Within r2SCAN, the Sr-Rh-Zn compound Sr$_3$Rh$_2$Zn$_3$ in Pnma is found to have a Rh-site V$_{zz}$ of 3.07 ×10²¹ V/m² and an asymmetry parameter of the electric field gradient at Rh of 0.82. Within r2SCAN+rVV10, CaGeSe2 in Pm is found to have a Ca-site V$_{zz}$ of -0.38 ×10²¹ V/m², an asymmetry parameter of the electric field gradient at Ca of 0.41, a magnitude of e²qQ/h at the Ca site of 0.372 MHz, a highest zero-field quadrupole resonance frequency of the Ca nuclei of 0.078 MHz, a Ge-site V$_{zz}$ of -2.75 ×10²¹ V/m² and an asymmetry parameter of the electric field gradient at Ge of 0.20. Within r2SCAN, Sr2ZnPoO6 in C2/m is found to have a Sr-site V$_{zz}$ of -4.17 ×10²¹ V/m², an asymmetry parameter of the electric field gradient at Sr of 0.51, a magnitude of e²qQ/h at the Sr site of 30.7 MHz, a highest zero-field quadrupole resonance frequency of the Sr nuclei of 5.02 MHz, a Zn-site V$_{zz}$ of 0.49 ×10²¹ V/m² and an asymmetry parameter of the electric field gradient at Zn of 0.08. Within r2SCAN+U+rVV10, FeSbO$_2$Br in P2$_1$ is found to have a Br-site V$_{zz}$ of 12.0 ×10²¹ V/m², an asymmetry parameter of the electric field gradient at Br of 0.20, a magnitude of e²qQ/h at the Br site of 89.8 MHz and a highest zero-field quadrupole resonance frequency of the Br nuclei of 45.2 MHz. Within r2SCAN, the zirconium tungsten silicide Zr$_2$WSi$_2$ in P4/mbm is found to have a Zr-site V$_{zz}$ of -4.63 ×10²¹ V/m², an asymmetry parameter of the electric field gradient at Zr of 0.79, a magnitude of e²qQ/h at the Zr site of 19.7 MHz, a highest zero-field quadrupole resonance frequency of the Zr nuclei of 5.39 MHz, a W-site V$_{zz}$ of 12.5 ×10²¹ V/m² and an asymmetry parameter of the electric field gradient at W of 0.00. VFeSi in Pnma was studied in r2SCAN, where its V-site V$_{zz}$ equals 1.16 ×10²¹ V/m², its asymmetry parameter of the electric field gradient at V equals 0.40, its magnitude of e²qQ/h at the V site equals 1.45 MHz, its highest zero-field quadrupole resonance frequency of the V nuclei equals 0.306 MHz, its Fe-site V$_{zz}$ equals 1.81 ×10²¹ V/m² and its asymmetry parameter of the electric field gradient at Fe equals 0.71. Within r2SCAN+U, Sc2HfVO6 in R3 is found to have a Hf-site V$_{zz}$ of 9.86 ×10²¹ V/m², an asymmetry parameter of the electric field gradient at Hf of 0.00, a magnitude of e²qQ/h at the Hf site of 804 MHz, a highest zero-field quadrupole resonance frequency of the Hf nuclei of 172 MHz, a V-site V$_{zz}$ of 0.39 ×10²¹ V/m² and an asymmetry parameter of the electric field gradient at V of 0.06. Within r2SCAN+U+rVV10, the francium vanadium bromide Fr$_3$VBr$_6$ in R-3c is found to have a Br-site V$_{zz}$ of 20.8 ×10²¹ V/m², an asymmetry parameter of the electric field gradient at Br of 0.05, a magnitude of e²qQ/h at the Br site of 155 MHz and a highest zero-field quadrupole resonance frequency of the Br nuclei of 77.5 MHz. Within r2SCAN, the vanadium manganese phosphide VMnP in Pnma is found to have a V-site V$_{zz}$ of -1.12 ×10²¹ V/m², an asymmetry parameter of the electric field gradient at V of 0.13, a magnitude of e²qQ/h at the V site of 1.41 MHz, a highest zero-field quadrupole resonance frequency of the V nuclei of 0.301 MHz, a Mn-site V$_{zz}$ of 1.81 ×10²¹ V/m² and an asymmetry parameter of the electric field gradient at Mn of 0.82. Within r2SCAN+U, K3Na3PuI8 in R-3m is found to have a K-site V$_{zz}$ of -0.57 ×10²¹ V/m², an asymmetry parameter of the electric field gradient at K of 0.33, a magnitude of e²qQ/h at the K site of 0.832 MHz, a highest zero-field quadrupole resonance frequency of the K nuclei of 0.424 MHz, a Na-site V$_{zz}$ of 0.058 ×10²¹ V/m² and an asymmetry parameter of the electric field gradient at Na of 0.37. Zr6NbZn5 in Immm was studied in r2SCAN, where its Nb-site V$_{zz}$ equals 0.86 ×10²¹ V/m², its asymmetry parameter of the electric field gradient at Nb equals 0.31, its magnitude of e²qQ/h at the Nb site equals 6.66 MHz and its highest zero-field quadrupole resonance frequency of the Nb nuclei equals 1.10 MHz. Within r2SCAN+U, the calcium gadolinium molybdenum oxide Ca$_2$GdMoO$_6$ in P2$_1$/c is found to have a Ca-site V$_{zz}$ of -3.19 ×10²¹ V/m², an asymmetry parameter of the electric field gradient at Ca of 0.70, a magnitude of e²qQ/h at the Ca site of 3.15 MHz, a highest zero-field quadrupole resonance frequency of the Ca nuclei of 0.639 MHz, a Gd-site V$_{zz}$ of 9.60 ×10²¹ V/m² and an asymmetry parameter of the electric field gradient at Gd of 0.98. Sr$_2$Mn(OH)$_6$ in P2$_1$/c was studied in r2SCAN+U, where its Sr-site V$_{zz}$ equals -3.04 ×10²¹ V/m², its asymmetry parameter of the electric field gradient at Sr equals 0.73, its magnitude of e²qQ/h at the Sr site equals 22.4 MHz, its highest zero-field quadrupole resonance frequency of the Sr nuclei equals 3.57 MHz, its Mn-site V$_{zz}$ equals 4.96 ×10²¹ V/m² and its asymmetry parameter of the electric field gradient at Mn equals 0.71. Within r2SCAN+U, the barium nickel tantalum oxide Ba$_4$NiTa$_{10}$O$_{30}$ in C2 is found to have a Ni-site V$_{zz}$ of 5.53 ×10²¹ V/m², an asymmetry parameter of the electric field gradient at Ni of 0.66, a magnitude of e²qQ/h at the Ni site of 21.7 MHz and a highest zero-field quadrupole resonance frequency of the Ni nuclei of 11.6 MHz. the Rh-Ir-Pd compound Rh$_5$IrPd$_2$ in I4/mmm was studied in r2SCAN, where its Pd-site V$_{zz}$ equals 1.78 ×10²¹ V/m², its asymmetry parameter of the electric field gradient at Pd equals 0.00, its magnitude of e²qQ/h at the Pd site equals 28.3 MHz and its highest zero-field quadrupole resonance frequency of the Pd nuclei equals 8.50 MHz. MgB in R-3m was studied in r2SCAN, where its Mg-site V$_{zz}$ equals -0.40 ×10²¹ V/m², its asymmetry parameter of the electric field gradient at Mg equals 0.00, its magnitude of e²qQ/h at the Mg site equals 1.93 MHz, its highest zero-field quadrupole resonance frequency of the Mg nuclei equals 0.580 MHz, its B-site V$_{zz}$ equals 1.69 ×10²¹ V/m² and its asymmetry parameter of the electric field gradient at B equals 0.00. Within r2SCAN, the Y-In-Ga-Sn compound YInGaSn in Pmmm is found to have an Y-site V$_{zz}$ of 1.57 ×10²¹ V/m², an asymmetry parameter of the electric field gradient at Y of 0.23, an In-site V$_{zz}$ of 8.71 ×10²¹ V/m², an asymmetry parameter of the electric field gradient at In of 0.38, a magnitude of e²qQ/h at the In site of 163 MHz and a highest zero-field quadrupole resonance frequency of the In nuclei of 26.8 MHz. Within r2SCAN, Sc$_7$As$_2$Te$_2$ in Imm2 is found to have an As-site V$_{zz}$ of -7.26 ×10²¹ V/m², an asymmetry parameter of the electric field gradient at As of 0.60, a magnitude of e²qQ/h at the As site of 54.6 MHz and a highest zero-field quadrupole resonance frequency of the As nuclei of 28.9 MHz. Within r2SCAN, the Sr-Pd-Ag compound Sr$_3$Pd$_7$Ag$_2$ in R-3m is found to have an Ag-site V$_{zz}$ of -11.8 ×10²¹ V/m² and an asymmetry parameter of the electric field gradient at Ag of 0.00. YV6Ge6 in P6/mmm was studied in r2SCAN, where its Y-site V$_{zz}$ equals -2.23 ×10²¹ V/m², its asymmetry parameter of the electric field gradient at Y equals 0.00, its V-site V$_{zz}$ equals -5.56 ×10²¹ V/m², its asymmetry parameter of the electric field gradient at V equals 0.79, its magnitude of e²qQ/h at the V site equals 6.99 MHz and its highest zero-field quadrupole resonance frequency of the V nuclei equals 1.40 MHz. Zr3Ni2PdZn3 in P-62m was studied in r2SCAN, where its Zn-site V$_{zz}$ equals 1.66 ×10²¹ V/m², its asymmetry parameter of the electric field gradient at Zn equals 0.90, its magnitude of e²qQ/h at the Zn site equals 4.89 MHz and its highest zero-field quadrupole resonance frequency of the Zn nuclei equals 1.31 MHz. Within r2SCAN, NaLaP$_2$O$_7$ in Pnma is found to have a Na-site V$_{zz}$ of -0.72 ×10²¹ V/m², an asymmetry parameter of the electric field gradient at Na of 0.23, a magnitude of e²qQ/h at the Na site of 1.80 MHz, a highest zero-field quadrupole resonance frequency of the Na nuclei of 0.910 MHz, a La-site V$_{zz}$ of -9.68 ×10²¹ V/m² and an asymmetry parameter of the electric field gradient at La of 0.01. the titanium ruthenium telluride Ti$_6$RuTe$_2$ in P-62m was studied in r2SCAN, where its Ru-site V$_{zz}$ equals 18.4 ×10²¹ V/m², its asymmetry parameter of the electric field gradient at Ru equals 0.00, its magnitude of e²qQ/h at the Ru site equals 204 MHz, its highest zero-field quadrupole resonance frequency of the Ru nuclei equals 61.2 MHz, its Te-site V$_{zz}$ equals -5.82 ×10²¹ V/m² and its asymmetry parameter of the electric field gradient at Te equals 0.00. NaGdP$_4$O$_{12}$ in P2$_1$/c was studied in r2SCAN, where its Na-site V$_{zz}$ equals 0.71 ×10²¹ V/m², its asymmetry parameter of the electric field gradient at Na equals 0.71, its magnitude of e²qQ/h at the Na site equals 1.78 MHz, its highest zero-field quadrupole resonance frequency of the Na nuclei equals 0.962 MHz, its Gd-site V$_{zz}$ equals 11.1 ×10²¹ V/m² and its asymmetry parameter of the electric field gradient at Gd equals 0.64. Y8Sn3BiTe4 in R-3m was studied in r2SCAN+rVV10, where its Sn-site V$_{zz}$ equals 1.37 ×10²¹ V/m², its asymmetry parameter of the electric field gradient at Sn equals 0.07, its Bi-site V$_{zz}$ equals 4.34 ×10²¹ V/m², its asymmetry parameter of the electric field gradient at Bi equals 0.00, its magnitude of e²qQ/h at the Bi site equals 44.3 MHz and its highest zero-field quadrupole resonance frequency of the Bi nuclei equals 7.39 MHz. the Y-Rh-Zn compound YRh$_2$Zn$_{10}$ in Fmmm was studied in r2SCAN, where its Y-site V$_{zz}$ equals -6.47 ×10²¹ V/m², its asymmetry parameter of the electric field gradient at Y equals 0.01, its Rh-site V$_{zz}$ equals -8.43 ×10²¹ V/m² and its asymmetry parameter of the electric field gradient at Rh equals 0.21. the Ni-Pd-Pt compound Ni$_3$PdPt in C2/m was studied in r2SCAN, where its Pd-site V$_{zz}$ equals 1.10 ×10²¹ V/m², its asymmetry parameter of the electric field gradient at Pd equals 0.89, its magnitude of e²qQ/h at the Pd site equals 17.5 MHz and its highest zero-field quadrupole resonance frequency of the Pd nuclei equals 4.71 MHz. Within r2SCAN, the La-Ir-Al compound La$_2$Ir$_2$Al in Immm is found to have a La-site V$_{zz}$ of -9.11 ×10²¹ V/m², an asymmetry parameter of the electric field gradient at La of 0.80, a magnitude of e²qQ/h at the La site of 45.4 MHz, a highest zero-field quadrupole resonance frequency of the La nuclei of 9.06 MHz, an Al-site V$_{zz}$ of 4.03 ×10²¹ V/m² and an asymmetry parameter of the electric field gradient at Al of 0.41. Within r2SCAN, the erbium tin germanide ErSnGe in Cmcm is found to have a Sn-site V$_{zz}$ of -16.7 ×10²¹ V/m², an asymmetry parameter of the electric field gradient at Sn of 0.13, a Ge-site V$_{zz}$ of -11.0 ×10²¹ V/m², an asymmetry parameter of the electric field gradient at Ge of 0.71, a magnitude of e²qQ/h at the Ge site of 52.0 MHz and a highest zero-field quadrupole resonance frequency of the Ge nuclei of 8.30 MHz. Within r2SCAN, the titanium tantalum carbide Ti$_2$Ta$_2$C$_3$ in C2/m is found to have a Ti-site V$_{zz}$ of -4.58 ×10²¹ V/m², an asymmetry parameter of the electric field gradient at Ti of 0.47, a magnitude of e²qQ/h at the Ti site of 27.3 MHz, a highest zero-field quadrupole resonance frequency of the Ti nuclei of 5.72 MHz, a Ta-site V$_{zz}$ of 17.7 ×10²¹ V/m² and an asymmetry parameter of the electric field gradient at Ta of 0.14. C$_{16}$H$_{26}$NiO$_2$S$_4$ in P-1 was studied in r2SCAN+rVV10, where its Ni-site V$_{zz}$ equals -16.9 ×10²¹ V/m², its asymmetry parameter of the electric field gradient at Ni equals 0.17, its magnitude of e²qQ/h at the Ni site equals 66.4 MHz, its highest zero-field quadrupole resonance frequency of the Ni nuclei equals 33.3 MHz, its O-site V$_{zz}$ equals 14.5 ×10²¹ V/m² and its asymmetry parameter of the electric field gradient at O equals 0.28. Within r2SCAN, BiCuOTe in P4/nmm is found to have a Te-site V$_{zz}$ of 9.60 ×10²¹ V/m² and an asymmetry parameter of the electric field gradient at Te of 0.00.